First-principles data

When a (010) slab of ScAgSnS3 (Cmcm) (t_film = 6.8 Å) is calculated with DFT (r2SCAN), the ionization potential is 5.5 eV.

We ran r²SCAN+rVV10 on an isolated sheet of Sn2PtSe6 (P-31m) (layer number N = 1) and found that its ionization potential is 6.4 eV.

We ran DFT (r2SCAN) on a (100) slab of RbKCaH4 (I4mm) (t_film = 4.4 Å) and found that its ionization potential is 4.3 eV.

We ran DFT (r2SCAN) on a (010) slab of MgCdSSe (Pm) (t_film = 6.2 Å) and found that its ionization potential is 6.2 eV.

When a (100) slab of Cd4MnS4Se (I-4) (t_film = 4.6 Å) is calculated with hybrid DFT (HSE06), the ionization potential is 6.5 eV.

When a (11-20) slab of BaSrO2 (P-6m2) (t_film = 9.1 Å) is calculated with DFT (PBEsol), the ionization potential is 2.2 eV.

We ran mTASK on an isolated sheet of HfSn2Se6 (P-31m) (layer count 3) and found that its ionization potential is 6.5 eV.

When a (101) slab of TlSe-type TlInTe2 (I4/mcm) (t_film = 10.8 Å) is calculated with rev-vdW-DF2, the ionization potential is 4.9 eV.

When a (100) slab of Cu2ZnO3 (Pmmn) (t_film = 7.8 Å) is calculated with DFT (r2SCAN), the ionization potential is 4.8 eV.

When a (11-20) slab of BaCuSb (P6_3/mmc) (t_film = 4.5 Å) is calculated with N12, the ionization potential is 3.0 eV.

We ran rVV10 on an isolated sheet of Sn3GeS4Se4 (Pm) (layer number N = 1) and found that its ionization potential is 6.1 eV.

When a (100)-oriented film of Ba2SrS3 (~11 Å slab cut parallel to {110} of the cubic parent structure, with Pb occupying the outermost Ba sites) is calculated with DFT (r2SCAN), the ionization potential is 4.9 eV.